r2SCAN+rVV10 run on orthorhombic Sr3CaAs2N (space group Immm, orthorhombic) finished: Ca–N nearest-neighbor distance = 2.37 Å, Sr–N nearest-neighbor distance = 2.41 Å, Sr–As nearest-neighbor distance = 3.16 Å
r2SCAN+rVV10 run on orthorhombic K3In2Bi2 (space group Immm, orthorhombic) finished: fraction of daylight transmitted by a 10-nm-thick film = 44 %, hyperbolic bandwidth = 0.61 eV, ⟨ε2^inter⟩ (800–2500 nm) = 4.7
r2SCAN meta-GGA run on Y3Si4 (space group Cmcm) (remark: metallic, and in good metals electrons carry most of the heat) finished: B/G = 1.36, longitudinal elastic wave velocity (vl) = 6.00 km s⁻¹, transverse sound velocity = 3.66 km s⁻¹, Debye-averaged speed of sound = 4.04 km s⁻¹, Debye temp. = 439 K, lower limit of lattice thermal conductivity = 0.99 W/(m K)
r2SCAN+rVV10 run on C4H8ClLiO2 (space group P212121) finished: DOS effective mass md* of the conduction band = 2.0 m0, conduction band effective density of states Nc at 300 K = 7e+19 per cm³, energy of the next conduction band above the lowest one = 0.00 eV, mh = 14 m0, hole DOS effective mass = 11 m0, NV (300 K) = 9.7e+20 per cm³
r2SCAN meta-GGA run on monoclinic Y2Ag2In3 (space group C2/m, monoclinic) finished: R at λ = 450 nm = 51 %, R at λ = 550 nm = 56 %, R at λ = 633 nm = 58 %, R at λ = 650 nm = 58 %
r2SCAN meta-GGA run on tetragonal TiNbCu2Sn4 (space group P4mm, tetragonal) finished: real permittivity ε′ at 633 nm = 9.0, Im(ε) at 633 nm = 31
r2SCAN meta-GGA run on rhombohedral Mg2Zn3Al (space group R-3m, rhombohedral) finished: interband imaginary permittivity ε″ at 3 eV = 9.5, interband imaginary permittivity ε″ at 5 eV = 1.9
r2SCAN+rVV10 run on orthorhombic Tl4SeS2 (space group Cmcm, orthorhombic) finished: occupation n_6s per Tl atom = 1.7, normalized first moment of the occupied Tl 6s projected density of states about EF = -5.26 eV, occupation n_6p per Tl atom = 1.1, occupation n_4p per Se atom = 4.4, normalized first moment of the occupied Se 4p projected density of states about EF = -2.71 eV, occupation n_3p per S atom = 4.6
r2SCAN+U run on cubic Be3Mn4Ge3O12S (space group P-43n, cubic) finished: atomic volume = 13.2 A^3/atom
r2SCAN meta-GGA run on trigonal CaRhRuO6 (space group P-31c, trigonal) finished: E_form = -1.48 eV/atom
r2SCAN meta-GGA run on orthorhombic LiAgPd2F8 (space group Cmmm, orthorhombic) finished: E_form = -1.71 eV/atom
r2SCAN meta-GGA run on orthorhombic In3Ga8Sn3 (space group Immm, orthorhombic) finished: occupation n_4p per Ga atom = 2.0, normalized first moment of the occupied Ga 4p projected density of states about EF = -4.04 eV, occupation n_5s per Sn atom = 1.5, normalized first moment of the occupied Sn 5s projected density of states about EF = -6.54 eV, occupation n_5p per Sn atom = 2.3, normalized first moment of the occupied Sn 5p projected density of states about EF = -3.37 eV